Calculated properties

Crystal; Case; Method; Remark; Thermodynamic energy threshold E_thr at 0 K [eV]
the gas-phase dissociative electron attachment e⁻ + CF3I → CF2I + F⁻; -; PBE0-D3(BJ)//ωB97X-D3(BJ); not checked against measurements; 1.76
polar dissociation of an isolated GeH2I2 molecule to GeH2I⁺ and I⁻ by electron impact; -; B2GP-PLYP-D3(BJ)//ωB97X-D3(BJ); not checked against measurements; 7.44
gas-phase dissociative electron attachment e⁻ + GeH(OMe)3 → GeH(OMe)2 + OCH3⁻; -; ωB97M-V//ωB97X-D3(BJ); not checked against measurements; 2.36
gas-phase DI channel e⁻ + TaH3 → 2e⁻ + TaH2⁺ + H; -; ωB97M-V//ωB97X-D3(BJ); not checked against measurements; 10.55
gas-phase electron-impact dissociative ionization TeS2 + e⁻ → S⁺ + TeS + 2e⁻; -; ωB97M-V//ωB97X-D3(BJ); not checked against measurements; 12.82
dissociative attachment process e + NiCl2(C2H4) → Cl + NiCl(C2H4)⁻ in the gas phase; -; CCSD(T)//ωB97X-D3(BJ); "not checked against measurements; a large triples correction"; 0.67
the gas-phase dissociative ionization e⁻ + HCOOH → HCO + OH⁺ + 2 e⁻; parent molecule: formic acid; B2GP-PLYP-D3(BJ)//ωB97X-D3(BJ); this method's mean absolute error is over its lab check's limit; 17.48
the gas-phase dissociative electron attachment e⁻ + GeMe(OH)3 → GeMe(OH)2⁻ + OH; -; PBE0-D3(BJ)//ωB97X-D3(BJ); not checked against measurements; 2.67
gas-phase electron-impact dissociative ionization GeF2(NH2) + e⁻ → F⁺ + GeF(NH2) + 2e⁻; -; CCSD(T)//ωB97X-D3(BJ); not checked against measurements; 20.44
gas-phase dissociative electron attachment e⁻ + BCl2(acac) → BCl(acac)⁻ + Cl; acac: acetylacetonato; ωB97M-V//ωB97X-D3(BJ); not checked against measurements; 3.08
gas-phase DI process e⁻ + Mo(CO)5(N2) → 2e⁻ + Mo(CO)4(N2)⁺ + CO; -; r²SCAN-D4//ωB97X-D3(BJ); not checked against measurements; 10.03
the gas-phase dissociative ionization e⁻ + HfCl3(NiPr2) → HfCl2(NiPr2)⁺ (rearranged) + Cl + 2 e⁻; -; PBE0-D3(BJ)//ωB97X-D3(BJ); not checked against measurements; 11.39
gas-phase ion-pair formation e⁻ + SeHPh → SeH⁻ + Ph⁺ + e⁻; -; B2GP-PLYP-D3(BJ)//ωB97X-D3(BJ); not checked against measurements; 9.29
gas-phase dissociative electron attachment e⁻ + SbMe2(iPr) → SbMe(iPr) + CH3⁻; -; B2GP-PLYP-D3(BJ)//ωB97X-D3(BJ); not checked against measurements; 2.52
the gas-phase dissociative electron attachment e⁻ + CrO2Cl → CrOCl⁻ + O; -; r²SCAN-D4//ωB97X-D3(BJ); "not checked against measurements; the double hybrid and the other functionals disagree"; 3.28
formation of the loosely bound complex BH2(NH3)⁻ and a free H atom by DEA to BH3(NH3) in the gas phase; -; B2GP-PLYP-D3(BJ)//ωB97X-D3(BJ); not checked against measurements; 2.80
polar dissociation of an isolated AlF2Br molecule to AlF2⁺ and Br⁻ by electron impact; -; ωB97M-V//ωB97X-D3(BJ); not checked against measurements; 9.61
the gas-phase dissociative ionization e⁻ + Ti(NMe2)(OH)3 → Ti(OH)3⁺ + NMe2 + 2 e⁻; -; B2GP-PLYP-D3(BJ)//ωB97X-D3(BJ); not checked against measurements; 10.43
gas-phase electron-impact dissociative ionization WF2Cl4 + e⁻ → Cl⁺ + WF2Cl3 + 2e⁻; -; r²SCAN-D4//ωB97X-D3(BJ); not checked against measurements; 15.79
gas-phase dissociative ionization e⁻ + TaCl4(NEtMe) → TaCl3(NEtMe) + Cl⁺ + 2 e⁻; -; PBE0-D3(BJ)//ωB97X-D3(BJ); not checked against measurements; 16.74
dissociative electron attachment to gas-phase H2SO4 forming OH⁻ and SO2(OH); parent molecule: sulfuric acid; PBE0-D3(BJ)//ωB97X-D3(BJ); not checked against measurements; 2.16
gas-phase dissociative ionization e⁻ + TiCpH → TiCp + H⁺ + 2 e⁻; -; r²SCAN-D4//ωB97X-D3(BJ); "not checked against measurements; a ground state's spin is unsure"; 16.68
electron-impact dissociative attachment of H2O gas forming OH and H⁻; -; B2GP-PLYP-D3(BJ)//ωB97X-D3(BJ); not checked against measurements; 4.42
polar dissociation of an isolated HfF2Cl molecule to HfFCl⁺ and F⁻ by electron impact; -; CCSD(T)//ωB97X-D3(BJ); not checked against measurements; 11.04